Computed values

ZrHfBa₂O₆ in #123, -2.4% biaxial strain in the (110) plane, other dimensions held
functional: DFT-PBEsol
electron effective mass m*: 0.46 m_e

HfTiCO in #160
functional: DFT-PBEsol
volume per atom: 10.9 A^3/atom

CoFeSi₄ in #166
functional: rev-vdW-DF2
volume per atom: 12.9 A^3/atom

SnZnO₃ in #155, started as R3
functional: rigid-ion Morse (force field)
relative total energy (R32 phase taken as zero): 0.000 meV atom⁻¹